When In5GaP5As [No. 156] is calculated with GFN1-xTB (tight binding), the minimum optical phonon frequency ω_min at the Γ point (imaginary modes negative) is 23.87 cm⁻¹.

When ZnHfO3 [R3c] is calculated with PBEsol, the minimum optical phonon frequency ω_min at the Γ point (imaginary modes negative) is 80.08 cm⁻¹, the one-third of the trace of the high-frequency dielectric tensor is 4.762, the isotropically averaged refractive index n(λ → ∞) is 2.182 and the refractive index difference ne − no is -0.027.

When CdBe2S2Se [R3m] is calculated with PET-OMAD-S (machine-learned potential), the minimum optical phonon frequency ω_min at the Γ point (imaginary modes negative) is 53.83 cm⁻¹.

When Ca5PdAu4 [No. 123] is calculated with PBEsol, the minimum optical phonon frequency ω_min at the Γ point (imaginary modes negative) is 31.32 cm⁻¹.

When ZrRhAu [No. 107] is calculated with MACE-MPA-0 (machine-learned potential), the minimum optical phonon frequency ω_min at the Γ point (imaginary modes negative) is 95.88 cm⁻¹.

We ran PET-OMat-S (machine-learned potential) on Pt3Cu3Al2 [No. 47] and found that its minimum optical phonon frequency ω_min at the Γ point (imaginary modes negative) is 66.76 cm⁻¹.

We ran PET-OMat-S (machine-learned potential) on La9Ru2Sn3 [No. 164] and found that its minimum optical phonon frequency ω_min at the Γ point (imaginary modes negative) is 10.33 cm⁻¹.

We ran PET-OMat-S (machine-learned potential) on Ta2P3 [No. 12] and found that its minimum optical phonon frequency ω_min at the Γ point (imaginary modes negative) is 85.10 cm⁻¹.

We ran vdW-DF3-opt1 on Pt2Si [No. 225] and found that its minimum optical phonon frequency ω_min at the Γ point (imaginary modes negative) is 158.2 cm⁻¹.

We ran PBEsol on IrCu2Al4 [Cmmm] and found that its minimum optical phonon frequency ω_min at the Γ point (imaginary modes negative) is 98.86 cm⁻¹.

When Ag3Cu [Pmmn] is calculated with PBEsol, the minimum optical phonon frequency ω_min at the Γ point (imaginary modes negative) is 71.78 cm⁻¹.

When Pd2Pt2Ni7 [C2/m] is calculated with EAM (force field), the minimum optical phonon frequency ω_min at the Γ point (imaginary modes negative) is 63.90 cm⁻¹.

When NpI3 [No. 176] is calculated with PBEsol (remark: not the ground state), the minimum optical phonon frequency ω_min at the Γ point (imaginary modes negative) is 55.03 cm⁻¹.

When Cu3Al2Sn [No. 38] is calculated with PET-OMAD-S (machine-learned potential), the minimum optical phonon frequency ω_min at the Γ point (imaginary modes negative) is 66.24 cm⁻¹.

When Sc4Ge2N [No. 139] is calculated with PET-OMat-S (machine-learned potential), the minimum optical phonon frequency ω_min at the Γ point (imaginary modes negative) is 116.2 cm⁻¹.

We ran r2SCAN on Pb2MgSi2O7 [No. 113] and found that its minimum optical phonon frequency ω_min at the Γ point (imaginary modes negative) is 36.21 cm⁻¹.

We ran PET-MAD-S 1.6+D3(BJ) (machine-learned potential) on K2CuAuC4 [No. 123] and found that its minimum optical phonon frequency ω_min at the Γ point (imaginary modes negative) is 45.59 cm⁻¹.

When Mn4CoPd15 [No. 123] is calculated with MACE-MPA-0 (machine-learned potential), the minimum optical phonon frequency ω_min at the Γ point (imaginary modes negative) is 45.76 cm⁻¹.

When HfIr6Ge6 [No. 191] is calculated with PBEsol, the minimum optical phonon frequency ω_min at the Γ point (imaginary modes negative) is -115.2 cm⁻¹.

When MgCoNi3O8 [No. 166] is calculated with CHGNet 0.3.0 (machine-learned potential), the minimum optical phonon frequency ω_min at the Γ point (imaginary modes negative) is 127.7 cm⁻¹.

We ran PET-MAD-S 1.6 (machine-learned potential) on CaAl2 [No. 166] (remark: doubtful: it relaxed to a cell whose proportions differ from the given one's by over 8%) and found that its minimum optical phonon frequency ω_min at the Γ point (imaginary modes negative) is 145.0 cm⁻¹.

We ran SevenNet-0 (machine-learned potential) on Zr2CoSi3 [No. 194] and found that its minimum optical phonon frequency ω_min at the Γ point (imaginary modes negative) is 102.2 cm⁻¹.

We ran MACE-MPA-0 (machine-learned potential) on Sn5Ge3Pb4 [No. 156] and found that its minimum optical phonon frequency ω_min at the Γ point (imaginary modes negative) is 12.45 cm⁻¹.

When C6H4ClNO2 [P1] (at 6 GPa) is calculated with rVV10, the minimum optical phonon frequency ω_min at the Γ point (imaginary modes negative) is 97.44 cm⁻¹.

We ran r2SCAN on β-BBO (BaB2O4) (+2% [0001] uniaxial strain) and found that its minimum optical phonon frequency ω_min at the Γ point (imaginary modes negative) is 48.43 cm⁻¹, its one-third of the trace of the high-frequency dielectric tensor is 2.665, its isotropically averaged refractive index n(λ → ∞) is 1.632 and its refractive index difference ne − no is -0.118. When unstrained BaB2O4 (R3c) is measured, the refractive index is 1.67 (single crystal). When unstrained BaB2O4 (beta, R3c) is measured, the size of the birefringence is 0.118.

When Ba3P2O2S6 [No. 164] is calculated with MACE-MPA-0 (machine-learned potential), the minimum optical phonon frequency ω_min at the Γ point (imaginary modes negative) is -31.45 cm⁻¹.

When RuGa2 [No. 123] is calculated with PBEsol, the minimum optical phonon frequency ω_min at the Γ point (imaginary modes negative) is 132.9 cm⁻¹.

When Ta4InC2As [No. 187] is calculated with PET-OMat-S (machine-learned potential), the minimum optical phonon frequency ω_min at the Γ point (imaginary modes negative) is 67.40 cm⁻¹.

We ran PBEsol on Ti3Mo5 [No. 123] and found that its minimum optical phonon frequency ω_min at the Γ point (imaginary modes negative) is 56.90 cm⁻¹.

We ran PET-OMAD-S (machine-learned potential) on Na3Zn [Fm-3m] and found that its minimum optical phonon frequency ω_min at the Γ point (imaginary modes negative) is 72.55 cm⁻¹.

We ran HSE06 on ScPt6Ga [P4/mmm] and found that its minimum optical phonon frequency ω_min at the Γ point (imaginary modes negative) is 79.00 cm⁻¹.

When TaRuCoAl [No. 47] is calculated with MACE-MPA-0 (machine-learned potential), the minimum optical phonon frequency ω_min at the Γ point (imaginary modes negative) is 118.7 cm⁻¹.